formula & functional & remark & theoretical Eg,ins [eV] \\
\hline
amorphous Al0.7Si0.3O1.65 on 4H-SiC & dielectric-dependent PBE0 & a learned potential made the glass & 7.865 \\